DFT results

crystal, symmetry, functional, result
CrBa2S4, "Pnma, no. 62", r2SCAN+rVV10, magnetic moment at the Cr site 1.75 Bohr magnetons
C10H8Cl2CuN2, "P-1, no. 2", r2SCAN+rVV10, magnetic moment at the Cu site 0.62 Bohr magnetons
ZnCuNi14, "Amm2, no. 38", DFT (r2SCAN), magnetic moment at the Zn site -0.03 Bohr magnetons
Pu2Tl2Br7, "Cmmm, no. 65", r2SCAN+U, magnetic moment at the Pu site 5.25 Bohr magnetons
NaCl-type cerium mononitride, -, DFT (r2SCAN), magnetic moment at the Ce site 0.60 Bohr magnetons; magnetic moment at the N site -0.05 Bohr magnetons
PaMnKO5, "C2/c, no. 15", r2SCAN+U, magnetic moment at the Mn site 2.45 Bohr magnetons; magnetic moment at the Pa site 0.05 Bohr magnetons
MnLa2SbO7, "Imma, no. 74", r2SCAN+U, magnetic moment at the Mn site 3.50 Bohr magnetons
Np2UTl3S6, "C2/m, no. 12", r2SCAN+rVV10, magnetic moment at the U site 2.48 Bohr magnetons; magnetic moment at the Np site 3.66 Bohr magnetons
Cu2Mn3O8, C2/m, r2SCAN+U, magnetic moment at the Cu site -0.69 Bohr magnetons
Zn2Rh4FeHf, "P4/mmm, no. 123", DFT (r2SCAN), magnetic moment at the Hf site -0.09 Bohr magnetons; magnetic moment at the Fe site 3.43 Bohr magnetons; magnetic moment at the Rh site 0.34 Bohr magnetons
Zn6Ni5Mn, "Immm, no. 71", DFT (r2SCAN), magnetic moment at the Mn site 3.67 Bohr magnetons
UGa2BaBr8, "P2/m, no. 10", r2SCAN+U, magnetic moment at the U site 1.97 Bohr magnetons
Ga2Pd8Fe, "C2/m, no. 12", DFT (r2SCAN), magnetic moment at the Fe site 3.51 Bohr magnetons
V2AgBr6, "P-31m, no. 162", r2SCAN+U+rVV10, magnetic moment at the V site 2.26 Bohr magnetons; magnetic moment at the Br site -0.03 Bohr magnetons
MnAg2SrS4, "I-42m, no. 121", DFT (r2SCAN), magnetic moment at the Ag site -0.11 Bohr magnetons; magnetic moment at the Mn site 3.60 Bohr magnetons; magnetic moment at the S site -0.11 Bohr magnetons
GaFe7, "I4/mmm, no. 139", DFT (r2SCAN), magnetic moment at the Ga site -0.12 Bohr magnetons